Calculated properties

crystal, system, theory, remark, result
uncovered (110) surface of SnO₂ with the rutile structure, "ordered monolayer of the thiol C11H22S (R-SH → RS* + H*, R = undec-10-enyl, H* on a surface anion), surface density 2.33 molecules per nm², 1 in each cell", rev-vdW-DF2, this kind of calculation missed its lab check; sensitive to the slab's thickness; such changes were mostly too negative, "ΔΦ (vacuum level shift, no band bending) -0.91 eV"
clean iridium (111) surface, "ordered monolayer of the alkyne C8H6 (R-C≡CH → RCC* + ½ H2, R = phenyl), surface density 5.24 molecules per nm², 2 in each cell", r²SCAN+rVV10 on rev-vdW-DF2 geometries, this kind of calculation missed its lab check; such changes were mostly too negative, coating-induced work function change -2.60 eV
bare GaN(10-10), "ordered monolayer of the thiol C11H24OS (R-SH → RS* + H*, R = 11-hydroxyundecyl, H* on a surface anion), 2.43 molecules per nm², 2 per cell", BEEF-vdW on rev-vdW-DF2 geometries, this kind of calculation missed its lab check; such changes were mostly too negative, "ΔΦ (vacuum level shift, no band bending) -0.07 eV"
"bare CoSi2(111), ending in a Si-Co-Si trilayer", "ordered monolayer of the phosphonic acid C4H11O3P (R-PO(OH)2 → RPO3H* + ½ H2, R = butyl), surface density 3.28 molecules per nm², 2 in each cell", rev-vdW-DF2, "this kind of calculation missed its lab check; such changes were mostly too negative; a proton has passed between the heads, so the equation gives their average form; includes a rearrangement of the surface", coating-induced work function change -2.56 eV
clean platinum (111) surface, "ordered monolayer of the alcohol C10H5F17O (R-OH → RO* + ½ H2, R = 1H,1H,2H,2H-perfluorodecyl), surface density 2.5 molecules per nm², 1 in each cell", rev-vdW-DF2, this kind of calculation missed its lab check; such changes were mostly too negative, coating-induced work function change 0.14 eV
bare wurtzite ZnO(10-10), "ordered monolayer of the sulfonic acid C8H18O3S (R-SO3H → RSO3* + H*, R = octyl, H* on a surface anion), 2.98 molecules per nm², 1 per cell", r²SCAN+rVV10 on rev-vdW-DF2 geometries, this kind of calculation missed its lab check; such changes were mostly too negative, "ΔΦ (vacuum level shift, no band bending) 0.19 eV"
bare anatase TiO₂(101) slab, "ordered monolayer of the thiol C12H10S (R-SH → RS* + H*, R = biphenyl-4-yl, H* on a surface anion), surface density 5.17 molecules per nm², 2 in each cell", rev-vdW-DF2, "this kind of calculation missed its lab check; such changes were mostly too negative; protons moved, so the layer isn't quite the equation's product", "ΔΦ (vacuum level shift, no band bending) -1.31 eV"
bare Au(111), "ordered monolayer of the sulfonic acid C4H10O3S (R-SO3H → RSO3* + ½ H2, R = butyl), 4.58 molecules per nm², 1 per cell", r²SCAN+rVV10 on rev-vdW-DF2 geometries, this kind of calculation missed its lab check; such changes were mostly too negative; without the herringbone reconstruction, coating-induced work function change -1.50 eV
"Si(111), with one OH on each top Si atom", "ordered monolayer of the aminosilane C22H49NSi (O-H* + R-SiMe2(NMe2) → O-SiMe2R* + HNMe2, R = octadecyl), surface density 2.61 molecules per nm², 1 in each cell", r²SCAN+rVV10 on rev-vdW-DF2 geometries, this kind of calculation missed its lab check; such changes were mostly too negative, "ΔΦ (vacuum level shift, no band bending) -0.16 eV"
bare ZrN(100), "ordered monolayer of the carboxylic acid C9H18O2 (R-COOH → RCOO* + ½ H2, R = octyl), 3.18 molecules per nm², 1 per cell", rev-vdW-DF2, this kind of calculation missed its lab check; such changes were mostly too negative, coating-induced work function change 0.08 eV
"bare tetragonal SrTiO3(001), TiO2-ended", "ordered monolayer of the sulfonic acid C6H6O3S (R-SO3H → RSO3* + H*, R = phenyl, H* on a surface anion), surface density 4.95 molecules per nm², 3 in each cell", r²SCAN+rVV10 on rev-vdW-DF2 geometries, this kind of calculation missed its lab check; such changes were mostly too negative, "ΔΦ (vacuum level shift, no band bending) -0.80 eV"
clean copper (110) surface, "ordered monolayer of the amine C8H19N (R-NH2 → RNH2*, R = octyl), surface density 5.58 molecules per nm², 1 in each cell", r²SCAN+rVV10 on rev-vdW-DF2 geometries, this kind of calculation missed its lab check; such changes were mostly too negative; a thicker slab binds a little more weakly, coating-induced work function change -2.74 eV
clean niobium (110) surface, "ordered monolayer of the carboxylic acid C5H10O2 (R-COOH → RCOO* + ½ H2, R = butyl), surface density 5.21 molecules per nm², 2 in each cell", BEEF-vdW on rev-vdW-DF2 geometries, "this kind of calculation missed its lab check; such changes were mostly too negative; a carboxylate has bent over, and binds through its carbon too", coating-induced work function change -1.00 eV
clean rhodium (111) surface, "ordered monolayer of the amine C18H39N (R-NH2 → RNH2*, R = octadecyl), surface density 5.36 molecules per nm², 1 in each cell", r²SCAN+rVV10 on rev-vdW-DF2 geometries, this kind of calculation missed its lab check; such changes were mostly too negative, coating-induced work function change -3.40 eV
bare α-Al2O3(1-102), "ordered monolayer of the phosphonic acid C8H19O3P (R-PO(OH)2 → RPO3H* + H*, R = octyl, H* on a surface anion), 4.11 molecules per nm², 1 per cell", rev-vdW-DF2, this kind of calculation missed its lab check; such changes were mostly too negative, "ΔΦ (vacuum level shift, no band bending) -1.17 eV"
bare TiN(100), "ordered monolayer of the phosphonic acid C6H6F9O3P (R-PO(OH)2 → RPO3H* + ½ H2, R = 1H,1H,2H,2H-perfluorohexyl), 3.2 molecules per nm², 2 per cell", BEEF-vdW on rev-vdW-DF2 geometries, this kind of calculation missed its lab check; such changes were mostly too negative, coating-induced work function change 1.67 eV
clean tantalum (110) surface, "ordered monolayer of the sulfonic acid C4H10O3S (R-SO3H → RSO3* + ½ H2, R = butyl), surface density 5.21 molecules per nm², 2 in each cell", rev-vdW-DF2, this kind of calculation missed its lab check; such changes were mostly too negative, coating-induced work function change -2.68 eV
bare Al(111), "ordered monolayer of the sulfonic acid C8H18O3S (R-SO3H → RSO3* + ½ H2, R = octyl), 4.84 molecules per nm², 1 per cell", BEEF-vdW on rev-vdW-DF2 geometries, this kind of calculation missed its lab check; such changes were mostly too negative; a thicker slab binds a little more weakly, coating-induced work function change -1.87 eV
clean palladium (111) surface, "ordered monolayer of the amine C4H11N (R-NH2 → RNH2*, R = butyl), surface density 3.81 molecules per nm², 1 in each cell", BEEF-vdW on rev-vdW-DF2 geometries, this kind of calculation missed its lab check; r2SCAN+rVV10's magnetism here may be an artefact; such changes were mostly too negative, coating-induced work function change -2.63 eV
clean NiAl(110), "ordered monolayer of the carboxylic acid C12H22O2 (R-COOH → RCOO* + ½ H2, R = undec-10-enyl), surface density 4.33 molecules per nm², 1 in each cell", optB88-vdW on rev-vdW-DF2 geometries, this kind of calculation missed its lab check; such changes were mostly too negative; noisy by about 0.05 eV, coating-induced work function change -1.46 eV
bare Ni(111), "ordered monolayer of the carboxylic acid C12H24O2 (R-COOH → RCOO* + ½ H2, R = undecyl), 4.81 molecules per nm², 1 per cell", rev-vdW-DF2, this kind of calculation missed its lab check; such changes were mostly too negative, coating-induced work function change -1.46 eV
clean molybdenum (110) surface, "ordered monolayer of the phosphonic acid C11H26NO3P (R-PO(OH)2 → RPO3H* + ½ H2, R = 11-aminoundecyl), surface density 4.09 molecules per nm², 2 in each cell", rev-vdW-DF2, this kind of calculation missed its lab check; such changes were mostly too negative, coating-induced work function change -2.91 eV
clean AlN(101̄0), "ordered monolayer of the thiol C12H10S (R-SH → RS* + H*, R = biphenyl-4-yl, H* on a surface anion), surface density 4.32 molecules per nm², 2 in each cell", optB88-vdW on rev-vdW-DF2 geometries, this kind of calculation missed its lab check; such changes were mostly too negative, "ΔΦ (vacuum level shift, no band bending) -0.63 eV"
uncovered (110) surface of GeO₂ with the rutile structure, "ordered monolayer of the amine C8H19N (R-NH2 → RNH2*, R = octyl), surface density 3.74 molecules per nm², 2 in each cell", optB88-vdW on rev-vdW-DF2 geometries, this kind of calculation missed its lab check; sensitive to the slab's thickness; such changes were mostly too negative, "ΔΦ (vacuum level shift, no band bending) -3.24 eV"